Calculated properties

CH2OH adsorbate on Ru(0001) with a preadsorbed chd density of 1.9 nm⁻², 1.59 nm² cell, chd: 1,3-cyclohexadiene by RPBE//rev-vdW-DF2 (remark: the same calculation in rev-vdW-DF2 missed its lab check on clean surfaces; the clean surface's cell may differ in width) → adsorption energy relative to that on the clean surface (positive = destabilized) 0.24 eV
CH3CH2OH adsorbed on the Ir(111) surface with 1.9 preadsorbed EtCp ligands per nm², slab area 1.61 × 10⁻¹⁴ cm² per cell by RPBE//rev-vdW-DF2 (remark: the same calculation in rev-vdW-DF2 missed its lab check on clean surfaces; the clean surface's cell may differ in width; it binds differently on the clean surface) → adsorption energy relative to that on the clean surface (positive = destabilized) -0.15 eV
SiH3SiHSiH3 adsorbed on Ni-terminated δ-Ni2Si(100) (axes b < a < c) precovered with 2.9 PF3 per nm², 1.05 nm² cell by optB88-vdW//rev-vdW-DF2 (remark: the same calculation in rev-vdW-DF2 missed its lab check on clean surfaces; the layer rearranges into a higher form than its reference, and a lower one may exist; an adsorbate has partly split; a bond is so stretched that an adsorbate may be little more than its pieces; an adsorbed state may be short-lived) → adsorption energy relative to that on the clean surface (positive = destabilized) 0.70 eV
CH3 adsorbed on the Mo(110) surface with 2.3 preadsorbed EtCp ligands per nm², slab area 1.75 × 10⁻¹⁴ cm² per cell by optB88-vdW//rev-vdW-DF2 (remark: the same calculation in rev-vdW-DF2 missed its lab check on clean surfaces; the clean surface's cell may differ in width) → adsorption energy relative to that on the clean surface (positive = destabilized) 0.17 eV
RhF6 adsorbed on Si-terminated MnP-type RhSi(011) (axes b < a < c) precovered with 7.6 I per nm², 1.58 nm² cell by optB88-vdW//rev-vdW-DF2 (remark: the same calculation in rev-vdW-DF2 missed its lab check on clean surfaces; the layer rearranges into a higher form than its reference, and a lower one may exist; it may split as it lands) → adsorption energy relative to that on the clean surface (positive = destabilized) 1.96 eV
SiH3N(CH3)2 adsorbed on Ni/Si-terminated NiSi(111) precovered with 1.9 ethylcyclopentadienyl groups per square nanometre, slab area 1.54 × 10⁻¹⁴ cm² per cell by optB88-vdW//rev-vdW-DF2 (remark: the same calculation in rev-vdW-DF2 missed its lab check on clean surfaces; an adsorbed state may be short-lived; it may split as it lands; the clean surface's cell may differ in width) → adsorption energy relative to that on the clean surface (positive = destabilized) 0.38 eV
H2O2 adsorbed on CH2CHCH2-precovered Rh(111) with 3.0 CH2CHCH2 per nm², slab area 1.01 × 10⁻¹⁴ cm² per cell by RPBE//rev-vdW-DF2 (remark: the same calculation in rev-vdW-DF2 missed its lab check on clean surfaces; an adsorbed state may be short-lived) → adsorption energy relative to that on the clean surface (positive = destabilized) 0.29 eV
AlH3(N(CH3)3) adsorbed on Al/Sc-terminated Al3Sc(111) precovered with 2.5 (MeCp) per nm², slab area 2.03 × 10⁻¹⁴ cm² per cell by rev-vdW-DF2 (remark: this method missed its lab check on clean surfaces; the surface itself rearranges; the layer rearranges into a higher form than its reference, and a lower one may exist; it may split as it lands; an adsorbed state may be short-lived; may include a further rebuilding of the surface; the clean surface's cell may differ in width; it binds differently on the clean surface) → adsorption energy relative to that on the clean surface (positive = destabilized) 0.63 eV
SiH2Cl2 adsorbed on Si-terminated CoSi2(111) precovered with 0.7 iPr-dad per nm², 1.49 nm² cell, iPr-dad: 1,4-diisopropyl-1,4-diazabutadiene by RPBE//rev-vdW-DF2 (remark: the same calculation in rev-vdW-DF2 missed its lab check on clean surfaces; the clean surface's cell may differ in width) → adsorption energy relative to that on the clean surface (positive = destabilized) 0.01 eV
AlH(CH3)2 adsorbed on Al/Rh-terminated RhAl(110) precovered with 3.0 CH2CHCH2 per nm², 1.01 nm² cell by RPBE//rev-vdW-DF2 (remark: the same calculation in rev-vdW-DF2 missed its lab check on clean surfaces; a bond is so stretched that an adsorbate may be little more than its pieces) → adsorption energy relative to that on the clean surface (positive = destabilized) 0.45 eV
AlH(CH3)2 on Al/Ir-terminated IrAl(110) with 3.9 preadsorbed Al atoms/nm², slab area 1.02 × 10⁻¹⁴ cm² per cell by RPBE//rev-vdW-DF2 (remark: the same calculation in rev-vdW-DF2 missed its lab check on clean surfaces; it may split as it lands; a bond is so stretched that an adsorbate may be little more than its pieces; the clean surface was searched harder than the layer) → adsorption energy relative to that on the clean surface (positive = destabilized) 0.66 eV
SiH2CH3 adsorbed on Si-terminated tetragonal MoSi2(112) precovered with 2.4 (CH3)3CN per nm², 1.65 nm² cell by r2SCAN+rVV10//rev-vdW-DF2 (remark: the same calculation in rev-vdW-DF2 missed its lab check on clean surfaces; the clean surface's cell may differ in width) → adsorption energy relative to that on the clean surface (positive = destabilized) 0.55 eV
Al(CH3)2Cl adsorbed on Al/Ni-terminated NiAl(110) precovered with 3.0 Me-amd per nm², 1.64 nm² cell, Me-amd: N,N'-dimethylacetamidinate by optB88-vdW//rev-vdW-DF2 (remark: the same calculation in rev-vdW-DF2 missed its lab check on clean surfaces; the clean surface's cell may differ in width; it binds differently on the clean surface) → adsorption energy relative to that on the clean surface (positive = destabilized) 0.58 eV